Formula & Symmetry & Method & Result \\
\hline
dolomite CaMg(CO3)2 & R-3 & r²SCAN & mean Ca Bader volume 11.9 Å3; mean Mg Bader volume 4.7 Å3; mean C Bader volume 3.0 Å3; mean O Bader volume 14.0 Å3 \\
TaNiS₅ & #63 & r2SCAN+rVV10 & mean Ni Bader volume 9.1 Å3; mean Ta Bader volume 11.0 Å3; mean S Bader volume 21.9 Å3 \\
Nb₃AuGa & #198 & r²SCAN & mean Nb Bader volume 16.7 Å3; mean Au Bader volume 20.9 Å3; mean Ga Bader volume 14.4 Å3 \\
C20H14 & P21 & r2SCAN+rVV10 & mean C Bader volume 11.5 Å3; mean H Bader volume 6.4 Å3 \\
Sc5Pd2Al4 & Pbam & r²SCAN & mean Sc Bader volume 11.9 Å3; mean Pd Bader volume 25.8 Å3; mean Al Bader volume 24.0 Å3 \\
Ca₂CoAuN & #123 & r²SCAN & mean Ca Bader volume 13.0 Å3; mean Co Bader volume 17.3 Å3; mean Au Bader volume 32.6 Å3; mean N Bader volume 13.8 Å3 \\
YCu9Ga2 & I41/amd & r²SCAN & mean Y Bader volume 15.4 Å3; mean Cu Bader volume 13.4 Å3; mean Ga Bader volume 13.5 Å3 \\
Na₃EuTi₂Nb₂O₁₂ & #1 & r²SCAN & mean Na Bader volume 8.0 Å3; mean Eu Bader volume 14.3 Å3; mean Ti Bader volume 6.9 Å3; mean Nb Bader volume 9.0 Å3; mean O Bader volume 13.4 Å3 \\
Co₃Sn₇ & #229 & r²SCAN & mean Co Bader volume 14.5 Å3; mean Sn Bader volume 21.3 Å3 \\
LuHfH₄ & #123 & r²SCAN & mean Lu Bader volume 13.9 Å3; mean Hf Bader volume 14.8 Å3; mean H Bader volume 6.9 Å3 \\
LaYGe₃ & #63 & r²SCAN & mean La Bader volume 23.5 Å3; mean Y Bader volume 17.0 Å3; mean Ge Bader volume 25.8 Å3 \\
Na3FeO3 & P21/c & r2SCAN+U & mean Na Bader volume 9.0 Å3; mean Fe Bader volume 10.5 Å3; mean O Bader volume 19.0 Å3 \\